{"formula": "KBrF4", "sg": "I4/mcm", "case": "neutral F vacancy, 24-atom cell", "xc": "SCAN0", "remark": "doubtful", "calculated widest gap near the Fermi level [eV]": 3.976}
{"formula": "Hf4Sb2AsP", "sg": "P-3m1", "xc": "PET-OMAD-S (machine-learned potential)", "shear modulus (Hill average) [GPa]": 66.43, "Young's modulus (Hill average) [GPa]": 168.3, "elastic constant C11 [GPa]": 174.8, "elastic constant C12 [GPa]": 74.42, "elastic constant C13 [GPa]": 101.1, "elastic constant C33 [GPa]": 186.3}
{"formula": "Pt3SeS5", "case": "copper on the platinum site (next to 6 S) in a sheet, 1 out of 9", "xc": "DFT-HSE06", "remark": "doubtful", "ionization energy [eV]": 6.37}
{"formula": "HfZr5O6", "sg": "P-62m", "xc": "SCAN+rVV10", "energy of mixing from ZrO and HfO in the P-62m structure [meV/atom]": -4.927}
{"formula": "Sc5AsTe5", "sg": "C2/m", "case": "lutetium on the scandium site (site 3 of 3), 1 out of 20", "xc": "DFT-PBEsol", "substitution energy [eV]": -0.01}
{"formula": "Cu2Al3", "sg": "P-3m1", "case": "antimony on the aluminum site (6-fold site), 1 out of 18", "xc": "vdW-DF-cx", "density of states within about 0.4 eV of the Fermi level [states/eV per atom]": 0.282}
{"formula": "Bi2Ti2O7", "sg": "C2/m", "case": "(110) surface, 11.2 Å film", "xc": "vdW-DF3-opt2", "remark": "doubtful: it includes the strain energy of another functional's geometry", "surface energy [J/m2]": 0.66}
{"formula": "Zn4S3Te", "sg": "R3m", "xc": "HSE12s+SOC", "calculated smallest direct gap [eV]": 0.895}
{"formula": "Hf2TiSSe5", "sg": "P3m1", "case": "Br substituting for S, 1 in 4", "xc": "DFT (LDA)", "remark": "doubtful: it includes the strain energy of another functional's geometry", "substitution energy [eV]": 0.06}
{"formula": "Sc2HfPd3Ge3(110) surface", "sg": "Amm2", "case": "d_slab = 3.7 Å", "xc": "DFT-PBEsol", "work function [eV]": 3.89}
{"formula": "MnFe2Co3(010) surface", "sg": "Cmmm", "case": "d_slab = 12.0 Å", "xc": "DFT-r2SCAN", "density of states within about 0.2 eV of the Fermi level [states/eV per atom]": 0.585, "spin polarisation near the Fermi level [%]": -46.24, "largest spin moment on one atom [μB]": 4.030}
{"formula": "Cd2HgTe3", "sg": "P3m1", "case": "neutral hydrogen interstitial defect, 36-atom cell, μi = μi(pure element)", "xc": "DFT-PBEsol", "remark": "doubtful", "formation energy [eV]": 1.20}
{"formula": "Mg2GePbP4", "sg": "I-4", "xc": "DFT-PBEsol", "elastic constant C44 [GPa]": 36.69, "Poisson's ratio (Hill average)": 0.314, "longitudinal speed of sound in a polycrystal [km/s]": 4.935, "transverse speed of sound in a polycrystal [km/s]": 2.571, "elastic Debye temperature [K]": 296.8}
{"formula": "CrIr3Ru2", "sg": "Amm2", "xc": "MACE-MPA-0 (machine-learned potential)", "bulk modulus [GPa]": 361}
{"formula": "MoMnIrSi", "sg": "F-43m", "xc": "SevenNet-l3i5 (machine-learned potential)", "shear modulus (Hill average) [GPa]": 59.94, "Young's modulus (Hill average) [GPa]": 164.9, "elastic constant C11 [GPa]": 258.3, "elastic constant C12 [GPa]": 201.3, "elastic constant C44 [GPa]": 98.07, "Poisson's ratio (Hill average)": 0.375}
{"formula": "SrCu2In5", "sg": "C2/m", "xc": "r2SCAN+SOC", "density of states within about 0.2 eV of the Fermi level [states/eV per atom]": 0.291}